Computed values

When WFePt₂ [P4/mmm, No. 123] is calculated with DFT (LDA), the C13 is 202.8 GPa, the C33 is 434.5 GPa, the C44 is 170.0 GPa, the maximum atom-resolved spin moment is 2.813 Bohr magnetons, the local orbital moment on the most magnetic species is 0.065 Bohr magnetons and the Poisson's ratio (Voigt–Reuss–Hill average) is 0.278.
When CoFeAl₄ [P4/mmm, No. 123] is calculated with DFT-PBEsol, the C13 is 113.8 GPa, the C33 is 217.7 GPa, the C44 is 161.9 GPa, the ω_max(Γ) of the simulation cell is 470.2 1/cm, the maximum atom-resolved spin moment is 0.382 Bohr magnetons and the Poisson's ratio (Voigt–Reuss–Hill average) is 0.256.
We ran DFT-PBEsol on Ni2MnFe [P4/mmm] (1 + 1 superlattice) (remark: not the ground state) and found that its C13 is 152.4 GPa, its C33 is 354.0 GPa, its C44 is 148.1 GPa, its maximum atom-resolved spin moment is 2.278 Bohr magnetons, its Poisson's ratio (Voigt–Reuss–Hill average) is 0.272 and its polycrystalline P-wave velocity is 6.303 km s⁻¹.
We ran DFT-HSE06 on BaCo₃Pb₂ [P6/mmm, No. 191] (remark: doubtful: the cell isn't fully relaxed) and found that its C13 is 35.82 GPa, its C33 is 97.68 GPa, its C44 is 15.08 GPa, its ω_max(Γ) of the simulation cell is 175.6 1/cm, its maximum atom-resolved spin moment is 2.109 Bohr magnetons and its Poisson's ratio (Voigt–Reuss–Hill average) is 0.380.
When Co₃Pt [P4/mmm, No. 123] is calculated with DFT-PBEsol, the C13 is 198.2 GPa, the C33 is 315.1 GPa, the C44 is 159.2 GPa, the ω_max(Γ) of the simulation cell is 256.6 1/cm, the maximum atom-resolved spin moment is 1.740 Bohr magnetons and the Poisson's ratio (Voigt–Reuss–Hill average) is 0.293.